r2SCAN on HSE06 geometries gives a Ge dopant on an Al site next to a Si dopant on an Al site in aluminum nitride (AlN) (charge +1, spin 1/2, about Cs symmetry, nucleus: Al with 4 N at 1.88 to 1.90 Å, 6.21 Å from the atom with the most spin, mean of 2 alike) (remark: this charge is never the stable one) a quadrupole coupling eQVzz/h of ²⁷Al of 1.84 MHz and a net spin on the atom (in its Voronoi cell) of 0.002 electrons. PBEsol on HSE06 geometries gives a Ni dopant on an Al site in α-alumina (space group No. 167) (charge -1, spin 1, about C3 symmetry, nucleus: Al with 6 O at 1.89 to 1.94 Å, 2.62 Å from the atom with the most spin) a quadrupole coupling eQVzz/h of ²⁷Al of 1.31 MHz and a net spin on the atom (in its Voronoi cell) of -0.002 electrons.